Computed values

Coᵢ× in Ba₂CoO₆W [Fm3̄m] (30-atom cell) was studied in PBEsol (remark: doubtful), where its DOS within ~0.4 eV of E<sub>F</sub> equals 0.306 states/eV per atom and its degree of spin polarisation around E<sub>F</sub> equals -86.65 %.